Computed values

GGA-PBEsol run on NaRbSe [P4/nmm] finished: volume = 33.2 Å³/atom